{"formula": "solid Li4Na4(OtBu)8", "case": "molecules packed in space group P21, Z(primitive) = 4", "xc": "rev-vdW-DF2", "mean Li-O bond length [Å]": 1.885, "mean Na-O bond length [Å]": 2.422, "mean bridged Li-Li distance [Å]": 2.441, "mean bridged Li-Na distance [Å]": 2.784, "mean bridged Na-Na distance [Å]": 3.262, "shortest intermolecular H-H contact [Å]": 2.14}